fcc Cu Σ9 (114)[1-10] symmetrical tilt grain boundary containing Co, with 0.92 solute atoms per square nanometre by r2SCAN (remark: this method missed its lab check; a lower structure may exist; the solute's site lies off the boundary plane) → E_seg at the most stable site (reference: most stable site in bulk Cu, negative = bound) -0.01 eV